* Ga9NAs8 (P31m), +2.4% (10-10) biaxial strain, out-of-plane dimension fixed: r2SCAN meta-GGA computed E_gap 0.00 eV
* BaCdSe2O6 (R-3): SevenNet-0+D3(BJ) (machine-learned potential) E_f -1.52 eV/atom
* MgBeGe2As4 (I-4), on the lattice of MgBeSi2As4: r2SCAN meta-GGA ⟨dNN⟩ 2.329 Å, mean bond length between the Ge site and its 4 nearest neighbours 2.415 Å
* KSnH (Ama2): DFT (PBEsol) aggregate shear-wave velocity VS 1.674 km s⁻¹, Debye temperature from elastic constants 185.4 K